DFT results

[r2SCAN on HSE06 geometries] 4H-carborundum, boron incorporated on the carbon sublattice paired with a native carbon interstitial (B(C)–C(i)), 4H polytype, charge 0, spin 1/2, on the quasi-cubic site of C, about Cs symmetry, nucleus: C with 4 Si at 1.88 to 1.91 Å, 2.99 Å from the atom with the most spin (remark: this charge is never the stable one; in a test radical the isotropic part was over 25% off the all-electron value): isotropic ¹³C hyperfine coupling constant = 13.2 MHz, ¹³C anisotropic hyperfine parameter b (A∥ = a + 2b) = 1.09 MHz
[HSE06] C [Fd-3m], interstitial C, charge -1, spin 1/2, about C2v symmetry, nucleus: C with 4 C at 1.49 to 1.56 Å, 2.21 Å from the atom with the most spin, mean of 4 alike: isotropic ¹³C hyperfine coupling constant = 39.6 MHz, ¹³C anisotropic hyperfine parameter b (A∥ = a + 2b) = 3.21 MHz, local spin population from Voronoi analysis = 0.029 electrons, l = 0 projected spin population in the atom's PAW sphere = 0.005 electrons, Np↑ − Np↓ in the atom's PAW sphere = 0.013 electrons